{"formula": "freestanding HfO2 membrane with (110) faces and 4 cation layers, derived from the tetragonal P42/nmc polymorph", "case": "indexed on a 3.6 × 3.6 × 5.2 Å cell, with 2 H2O taken up on each face per 26 Å² cell", "xc": "LDA on r2SCAN+rVV10 geometries", "remark": "not checked against measurements", "energy with respect to the bulk monoclinic (P21/c) phase and isolated H2O at 0 K [meV per cation]": -159.2, "energy of the parent bulk crystal relative to the bulk monoclinic (P21/c) phase [meV per cation]": 114.6}
{"formula": "vacuum-separated ZrO2 (110) slab containing 8 cation layers and constructed from the monoclinic structure (space group P21/c)", "case": "with 2 H2O taken up on each face per 39 Å² cell", "xc": "r2SCAN+rVV10", "remark": "not checked against measurements", "energy with respect to the bulk monoclinic (P21/c) phase and isolated H2O at 0 K [meV per cation]": 86.1}